DFT results

1. InGaZnO4 (amorphous, low density, 5.53 g/cm³), In atom (neighbours O at 1.97, 2.01, 2.07 and 2.20 Å; nearest metal Ga at 2.75 Å; 3.32 Å from the defect) at an O vacancy (charge +2; the missing O was bonded to 2 In and 1 Zn; nearest metals Zn at 2.8 Å, In at 2.9 Å, Zn at 3.2 Å, In at 3.3 Å and Ga at 3.6 Å): LAK on r²SCAN geometries (remark: such values missed their lab check, which had only other elements; a learned potential made the glass) quadrupole coupling constant C_Q of ¹¹⁵In 395 MHz, η_Q 0.16
2. isolated system of one neutral aluminum atom and one neutral selenium atom, lowest electronic state found, head-on collision, vs. center-of-mass energy: scalar-relativistic PBE0 (remark: not checked against measurements) r_min at 1000 eV 0.4812 angstrom, r_min at 3000 eV 0.3172 angstrom
3. amorphous HfO2/amorphous In3GaZn2O8 heterostructure, O atom (bonded to 1 In at 2.05 Å and 2 Hf at 2.06 to 2.16 Å; 0.3 Å into the amorphous In3GaZn2O8 from the interface) in a stack: HSE06 (remark: one small model of the interface) ground-state IAO charge of O -0.83 e
4. clean (111) facet of Cu2O, ordered monolayer of the alcohol C18H38O (R-OH → RO* + H*, R = octadecyl, H* on a surface anion), coverage 3.23 molecules nm⁻², 1 per surface cell: optB88-vdW on rev-vdW-DF2 geometries (remark: this kind of calculation missed its lab check; such changes were mostly too negative; a non-stoichiometric surface may be more stable; protons moved, so the layer isn't quite the equation's product; includes a rearrangement of the surface) change in work function after coating, taken as the vacuum-level step with band bending neglected -1.92 eV
5. Si-C cleavage by F⁻(aq) in Si(CH2SiH3)F2-CH2SiH3 (cluster model for SiC or SiCO), associative pathway, 3 additional explicit waters, etchant concentration 1 mol/L: LC-ωPBE-D3(BJ)/SMD//B3LYP-D4 (remark: this method missed its lab check) ΔG(separated reactants → reactant complex) at 25 °C 34.6 kJ mol⁻¹, Gibbs free energy of the first transition state (Si-F bond formation) relative to the separated reactants at 25 °C 42.0 kJ mol⁻¹, relative Gibbs energy of the intermediate adduct (25 °C, separated reactants taken as zero) 27.7 kJ mol⁻¹, Gibbs energy of the second transition state relative to the separated reactants (Si-O forms, Si-C breaks and H transfer, 25 °C) 174.8 kJ/mol, relative Gibbs energy of the post-reaction complex (25 °C, separated reactants as zero) -63.5 kJ mol⁻¹
6. α-quartz SiO2 in P3221, Fe migration by the interstitial mechanism, path: the lowest for long-range travel along one line, charge +2: DD-r²SCAN (remark: the supercell may bias an open shell's anisotropy; not checked against measurements) strain derivative of the migration barrier for biaxial strain in the (001) plane (tensile positive) 8 meV/%, lower limit over orientations of the slope of hopping barrier versus tensile strain, uniaxial loading along [100] -19 meV/%, upper limit over orientations of the slope of hopping barrier versus tensile strain, uniaxial loading along [100] 18 meV/%
7. gas-phase reaction GaMe → Ga + Me: ωB97M(2)//PBE0-D3(BJ) (remark: not checked against measurements) bond dissociation energy at 298 K (as an enthalpy) 264.8 kJ mol⁻¹
8. Pca21-phase HfO2 with V on 12.5% and vacancies on 3.12% of the cation sites, the vacancies compensating the dopant charge, stress-free, one SQS (Hf27V4O64), homogeneous switching, polar layers become spacers and spacers become polar: PBEsol (remark: the same calculation in r2SCAN+rVV10 missed its lab check; real films switch at far lower fields) homogeneous-switching coercive field from the path's steepest slope, forward 13.2 MV/cm, homogeneous-switching coercive field from the path's steepest slope, backward 9.4 MV/cm
9. EtSH adsorbed on amorphous Al2O3 with 7.2 F per nm², adsorbed as the whole molecule, 0.90 per square nanometre: rev-vdW-DF2//r²SCAN+rVV10 (remark: not checked against measurements; one small patch, and a learned potential made the glass; the surface is metastable, as it has a lower form; a bond of the surface opens) adsorption energy (negative if bound) -1.19 eV
10. bare C54-TiSi2(001), surface Ti atom (bonded to 5 Si, and to Cl of the adsorbate; 0.1 Å above the adsorbate-free surface's top heavy atom) beside adsorbed atomic Cl, coverage 0.64 per nm²: PBEsol ΔSCF on r²SCAN+rVV10 geometries (remark: its lab check passed, but had no case like this; the thin slab distorts; the surface is metastable, as it has a lower form; includes a rearrangement of the slab; a bond of the surface opens) E_B(Ti 2p3/2) − E_B(substrate Ti 2p3/2) 0.73 eV
11. reaction SiClF2(a) → SiF2(a) + Cl(a) on RhSi(011) in the MnP structure with Si termination (axes b < a < c): RPBE//rev-vdW-DF2 (remark: no saddle was found on the path) top of the proposed energy profile, referenced to the adsorbed reactant 0.00 eV
12. 3C-carborundum in F-43m, cubic, Li_C: G0W0@r²SCAN + r²SCAN relaxation energies (remark: an unsure finite-size correction; not converged with the cell's size; not checked against measurements) charge-state transition level (3+/2+) referenced to the VBM 1.39 eV
13. Si(100)-(2×1), with one OH and one H on each dimer, and every OH on the same side of the row, band of the C-H stretch of CH2 bonded to C and N (the higher in wavenumber of 2 such; one mode per cell) at the reacting site after the step O-H* + Hf(NEtMe)4 → O-Hf(NEtMe)3* + HNEtMe, 1.2 nm² cell: r²SCAN+rVV10 (remark: the product may have lower forms) ω_harm 3023 cm⁻¹, anharmonic vibrational frequency in the Morse approximation 2885 cm⁻¹, harmonic wavenumber with deuterium substituted for hydrogen 2236 cm⁻¹
14. clean NiSi(010) with adsorbed HBr, face indexed in Pnma with b the shortest axis, adsorbed as the whole molecule, 0.89 per square nanometre: RPBE (remark: not checked against measurements; the thin slab distorts; the surface is metastable, as it has a lower form; at best metastable, as a reacted form is lower in r2SCAN+rVV10) adsorption energy (negative if bound) -0.02 eV
15. isolated system of one neutral vanadium atom and one neutral lutetium atom, lowest electronic state found, head-on collision, vs. center-of-mass energy: scalar-relativistic MP2 (remark: not checked against measurements; far from CCSD(T), as second order isn't enough) r_min at 10 eV 1.447 angstrom, r_min at 30 eV 1.263 angstrom
16. Mo(110) surface with a 1/2 ML (2×1) oxygen overlayer in threefold sites, surface Mo atom (bonded to 2 O and 10 Mo, and to C of the adsorbate; 1.1 Å below the adsorbate-free surface's top heavy atom) beside intact adsorbed RuCpEt(CO)2, areal coverage of 0.89 per square nanometer: PBEsol ΔSCF on r²SCAN+rVV10 geometries (remark: its lab check passed, but had no case like this) E_B(Mo 3d5/2) (E_F = 0, calibrated to one experimental line) 228.25 eV, E_B(Mo 3d5/2) − E_B(substrate Mo 3d5/2) 0.35 eV
17. CH2-bridged OSG (SiCOH) with CH2 at 25% of the bridging sites (modeled as Si32C16O48H32), reaction Si-O + H2 → Si-H + H-O of one molecule with one Si-O bond, one 1.63 Å bond screened for a low transition-state energy, first shell of attacked Si: 3 O and 1 C, of leaving O: 2 Si at 127° from the bond, results at the product geometry: r²SCAN+rVV10 (remark: the glass is a bond-switching model) net charge on the attacked Si by Bader partitioning 3.03 e, Bader charge on the leaving O atom -1.45 e, q_Bader(attacking H of the molecule) -0.68 e, Bader charge on the transferred H atom 0.65 e
18. gas-phase ion-pair formation e⁻ + SiCl4(PMe3) → SiCl4⁻ + PMe3⁺ + e⁻: r²SCAN-D4//ωB97X-D3(BJ) (remark: not checked against measurements) 0 K thermochemical limit for the reaction 6.90 eV
19. beta-gallium sesquioxide, Zr_Ga, Wyckoff letter i, multiplicity 4, bonded to 6 O, mean bond length 2.00 Å: DD-RSH-CAM (remark: this method missed its lab check) maximum stable charge state 1 e, lowest charge state that is stable 0.00 e
20. the gas-phase dissociation Si(allyl)Cl3 → Si(allyl)Cl2 + Cl: ωB97M-V//ωB97X-D3(BJ) (remark: not checked against measurements) 0 K bond dissociation energy 4.86 eV
21. the aqueous oxidation of the Si-Si bond of SiH2-Si on an edge of a ten-atom cage cut from silicon and capped with H, as on a (100) face (a cluster model of silicon) by peracetic acid, 3 further explicit waters, etchant at 1 mol/L, one-step oxidation: PBE0-D3(BJ)/SMD//B3LYP-D4 (remark: this method missed its lab check) ΔG(separated reactants → reactant complex) at 25 °C 22.2 kJ mol⁻¹, Gibbs energy of the transition state relative to the separated reactants (2 Si-O bonds form, Si-Si breaks, O-O breaks and H transfer, 25 °C) 105.6 kJ/mol, relative Gibbs energy of the post-reaction complex (25 °C, separated reactants as zero) -420.4 kJ mol⁻¹
22. bare bixbyite In2O3(111), reaction In* + MoF6(g) → [1 Mo in In's place, with 3 F adsorbed]* + InF3(g) at a top In atom (originally bonded to 5 O), 1.78 nm² cell: RPBE//r²SCAN+rVV10 (remark: not checked against measurements) ΔE of the conversion reaction -0.98 eV
23. beta-trisilicon tetranitride in P6_3/m, hexagonal, Au_Si, charge +1, spin 1, about C1 symmetry, nucleus: N with 2 Si at 1.76 to 1.77 Å and 1 Au at 1.94 Å, with the most spin: HSE06 ¹⁴N HFC principal value A_ii (lowest in magnitude) 5.80 MHz, ¹⁴N HFC principal value A_ii (second largest in magnitude) 9.21 MHz, largest-magnitude principal value of the ¹⁴N hyperfine tensor 47.5 MHz, core contribution to A_iso(¹⁴N) -14.8 MHz
24. a-HfO2 slab with 6.7 surface OH per nm², reaction HfCp(NMe2)3 → Hf(C5H5)(NMe2)2* + NMe2* (HfCp(NMe2)3 = (cyclopentadienyl)tris(dimethylamido)hafnium), 1.19 nm² supercell, gas pressure 10 Pa: transition-state theory on HSE06-D3(BJ)//r²SCAN+rVV10 (remark: r2SCAN+rVV10 missed its lab check on sticking probabilities; a higher saddle may lie on the way; includes a rearrangement of the surface; no saddle was found; one patch of a glass that a learned potential made; the path is probably at a poor site; the product can fall back, so it assumes a further step that takes 1 s; with estimated vibrations) log10 of the site-normalised net rate (s⁻¹) at 150 °C, parallel reactions not considered -1.4, log10 of the site-normalised net rate (s⁻¹) at 250 °C, parallel reactions not considered -4.4, log10 of the site-normalised net rate (s⁻¹) at 350 °C, parallel reactions not considered -7.0, log10 of the site-normalised net rate (s⁻¹) at 450 °C, parallel reactions not considered -8.8
25. gaseous Zn(OtBu)2, name: bis(tert-butoxo)zinc: ωB97M-V//ωB97X-D3(BJ) (remark: not checked against measurements) ionisation energy (vertical) 9.34 eV, adiabatic IP 8.92 eV, adiabatic EA 0.44 eV, anion VDE 1.72 eV
26. In3AlAs4 in P-43m, cubic, N_i, ordered alloy: r²SCAN+rVV10 nearest-neighbor N-Al distance (charge state +1) 1.78 angstrom, nearest-neighbor N-Al distance (charge state 0) 1.80 angstrom, nearest-neighbor N-Al distance (charge state -1) 1.77 angstrom
27. wurtzite GaN with Mg on 37.5% of the cation sites and W on 12.5% of the cation sites, stress-free, one quasi-random Ga24Mg18W6N48 cell: r²SCAN+rVV10 mean q_B(Ga) 1.64 e, mean q_B(Mg) 1.70 e, mean q_B(W) 2.46 e, mean q_B(N) -1.76 e
28. aqueous cleavage of the Si-O bond of Si(OSiH3)2(SiH3)-OSiH3 (a cluster model of silicon's native oxide) by water, +3 explicit H2O, pure H2O, associative: ωB97M-V/SMD//B3LYP-D4 (remark: this method missed its lab check) ΔG(separated reactants → reactant complex) at 25 °C 28.6 kJ mol⁻¹, free energy of TS1 with respect to the isolated reactants at 25 °C (Si–O formation with 2 H transfers) 96.6 kJ mol⁻¹, relative Gibbs energy of the intermediate adduct (25 °C, separated reactants taken as zero) 80.8 kJ mol⁻¹, relative Gibbs energy of the post-reaction complex (25 °C, separated reactants as zero) 34.2 kJ mol⁻¹
29. the gas-phase reaction Si(NMe2)(OMe)3 → Si(NMe2)(OMe)2 + OMe: ωB97M-V//PBE0-D3(BJ) (remark: not checked against measurements) bond dissociation energy at 298 K (as an enthalpy) 513.3 kJ mol⁻¹, G(products) − G(reactants) at 298 K and 1 bar 460 kJ mol⁻¹, G(products) − G(reactants) at 500 K and 1 bar 422 kJ mol⁻¹, G(products) − G(reactants) at 700 K and 1 bar 384 kJ mol⁻¹
30. zinc blende AlN with Be on 2.08% of the cation sites and O on 2.08% of the anion sites, stress-free, one quasi-random Al47BeN47O cell: r2SCAN (remark: the same calculation in HSE06 missed its lab check) calculated bandgap energy (counting any defect levels) 3.9 eV
31. non-crystalline In–Ga–Zn oxide with [In]:[Ga]:[Zn] = 5:1:6, O atom (neighbours Ga at 1.91 Å (which has 5 O), Zn at 1.94 Å (4 O), In at 2.08 Å (5 O)), undefected host, quenched structure no. 2, broadening width 1 eV, energies corrected to reproduce the experimental peak in ZnO: r²SCAN with half a core hole (remark: not checked against measurements; a learned potential made the glass) cross section at the 1st of 3 maxima in the O K-edge NEXAFS spectrum 1.05 Mb, O K-edge XAS peak cross-section (peak 2 of 3) 1.00 Mb, O K-edge NEXAFS cross section at the 3rd of 3 maxima 0.43 Mb
32. SiH3OCH(CH2N(CH3)2)(CH3)* → SiH2OCH(CH2N(CH3)2)(CH3)* + H* on the Cu(111) surface: harmonic transition-state theory on r²SCAN+rVV10//rev-vdW-DF2 (remark: the same calculation in rev-vdW-DF2 missed its lab check on barriers; it probably has a faster way to split; DFT didn't follow the whole path) log10 k_fwd (s⁻¹) at 200 °C 13.0, log10 k_fwd (s⁻¹) at 300 °C 13.1, log10 k_fwd (s⁻¹) at 400 °C 13.1, 300 °C reverse rate constant per site at unit coverages, log10(k/s⁻¹) 4.9, log10 γ at 300 °C, γ = reaction probability per gas-surface collision 0.0